Calculations on Cs2Au2Br3Cl3 (space group Fmm2) with HSE06@PBE yield a calculated E_g^dir of 1.495 eV.

Calculations on a (10-10) film of palladium ditelluride (about 10 Å thick) with DFT (PBEsol) (remark: doubtful) yield a D(E) averaged from about 0.2 eV below to about 0.2 eV above E_F of 0.286 states/eV per atom.

Calculations on rock salt lithium chloride(110) surface (space group Fm-3m) (7.2 Å film) with r2SCAN meta-GGA yield a mean NN distance of 2.392 angstrom, a slab thickness d between the centres of the outermost atoms of 5.560 angstrom and a shortest nearest-neighbor distance of 2.365 angstrom.

With rev-vdW-DF2, we obtain for neutral V_Ti in TiNbSi4 (space group Amm2) (30-atom cell) a D(E) averaged from about 0.4 eV below to about 0.4 eV above E_F of 0.315 states/eV per atom.